First-principles data

| Crystal | Functional | Remark | Result | lab value |
|---|---|---|---|---|
| YNiSb(110) [F-43m] deposited on IrAs3(110) [Im-3] | r2SCAN+rVV10 | - | separation work 2.37 J/m2; minimum interfacial distance 2.29 angstrom; interface dipole barrier -0.85 eV | - |
| amorphous Sn0.6Hf0.4O1.45N0.36 on GaN | dielectric-dependent PBE0 | a learned potential made the glass | calculated gate dielectric bandgap 2.698 eV | - |
| CaH2(011) [Pnma] deposited on AlAs(110) [F-43m] | r2SCAN+rVV10 | - | separation work 1.62 J/m2; minimum interfacial distance 1.71 angstrom; interface dipole barrier -1.72 eV | - |
| ScSi on Si(001), with segregated Au | r2SCAN with HSE06 band edges | this method failed its lab check | barrier height ΦBn 0.52 eV; barrier height ΦBp 0.60 eV | - |
| GaAs(110) [F-43m] on Si(110) [Fd-3m] | r2SCAN+rVV10 with HSE06 band edges | - | Ev(film) - Ev(substrate) 0.17 eV | the interface of Si with GaAs: valence band offset 0.05 eV (in size, GaAs layer deposited on Si, strain state unknown) |
| B4C(010) [Cm] on GeTe(11-20) [R3m] | r2SCAN+rVV10 with HSE06 band edges | - | Ev(film) - Ev(substrate) -2.05 eV; Ec(film) - Ec(substrate) 1.03 eV | - |
| I-42d CuAlSe2(110) on P21/m PbTi3O7(100) | r2SCAN+rVV10 | - | separation work 0.92 J/m2; minimum interfacial distance 1.73 angstrom; interface dipole barrier 1.19 eV | - |
| ZrN deposited on CdTe(001) | r2SCAN meta-GGA | - | energy per unit interface area 1.04 J/m2 | - |
| YGa on AlGaAs2(001) | r2SCAN meta-GGA | - | energy per unit interface area -0.59 J/m2 | - |
| Sm on AlN(0001) | r2SCAN with HSE06 band edges | this method failed its lab check; 4f levels left out | barrier height ΦBn 1.19 eV; barrier height ΦBp 4.42 eV | - |
| MgB2(10-11) [P6/mmm] deposited on TiW(100) [Fd-3m] [bcc (100)] | r2SCAN+rVV10 | - | separation work 3.68 J/m2; minimum interfacial distance 2.22 angstrom; ΔΦ (film relative to the substrate) -0.26 eV | - |
| ZrH deposited on GaN(0001) | r2SCAN meta-GGA | - | energy per unit interface area -0.74 J/m2 | - |